Q: What does r2SCAN give for the neutral point defect V_{S} (site 2 of 6) in MgCd2S3 (Cm) (36-atom supercell)?
A: The calculated widest DOS gap near the Fermi level EF is 2.232 eV and the calculated occupied-unoccupied gap is 2.232 eV.

Q: What does PBEsol give for the (100) surface of BaRuIrGe2 (I-4m2) (t_film = 12.8 Å)?
A: The specific surface energy is 1.55 J m-2.

Task: estimate the PBEsol result for Mn6Fe3CoNi2 (Cm).
Answer: average volume per atom 10.1 Å3/atom

Q: What does TPSS give for CsRbCdPb (Ama2) (remark: doubtful: it includes the strain energy of another functional's geometry)?
A: The mixing energy relative to Cs2CdPb and Rb2CdPb in the Cmcm structure is 1.986 meV/atom.

Task: estimate the HSE06 result for a neutral Pd vacancy (next to 8 Pd and 4 Sc) in MgScPd6 (P4/mmm) (32-atom cell, from the pure elements) (remark: doubtful: it includes the strain energy of another functional's geometry).
Answer: energy of formation 1.59 eV

Task: estimate the r2SCAN result for RuRh2Co2Al5 (P2/m).
Answer: calculated density 7.451 g/cc, mean nearest-neighbour distance 2.498 Å, lattice parameter a 6.509 Å, lattice parameter b 2.938 Å, c-axis lattice parameter 6.522 Å and cell angle beta (conventional cell) 90.11 deg

Q: What does BEEF-vdW give for Ta2WMn (Pmma) (remark: doubtful: it includes the strain energy of another functional's geometry)?
A: The formation energy from the elements is -0.14 eV per atom.

Task: estimate the vdW-DF2 result for the (100) surface of CoPt8 (I4/mmm) (8.2 Å film).
Answer: WF 5.66 eV

Task: estimate the r2SCAN result for Lu2SnTe (I-42d).
Answer: formation energy from the elements -0.56 eV per atom

Q: What does PBEsol give for the point defect Mn_{Li} in tavorite LiNiSO4F (1 out of 4) (remark: doubtful: the moment doesn't fit the electron count, so bands are partly filled on this k-mesh)?
A: The net spin magnetization integrated over the cell is 4.987 Bohr magnetons and the largest atomic spin magnetic moment is 4.182 Bohr magnetons.

Q: What does PBEsol give for CaAgF4 (I41/a)?
A: The lowest optical phonon frequency at Γ (imaginary shown as negative) is 34.58 cm^-1.

Task: estimate the LDA result for Pb8SeSTe6 (P-1).
Answer: incompressibility 51 GPa